Calculated properties

r2SCAN+rVV10 predicts that MoO2Cl2 adsorbed on a full inhibitor layer of aniline (bound by aniline → C6H6N* + ½ H2; 3.3 per nm²), less one molecule per cell, on clean (10-10) facet of Ru (slab cell with a surface area of 0.92 nm²) (remark: r2SCAN+rVV10's magnetism here may be an artefact) has a shortest distance from the molecule's Mo to the surface's Ru of 2.59 Å, a shortest distance from the molecule's O to the surface's Ru of 2.01 Å, a height of the precursor's Mo above the undisturbed layer's top heavy atom of 0.2 Å and a net Bader charge of the adsorbed molecule of -0.97 e.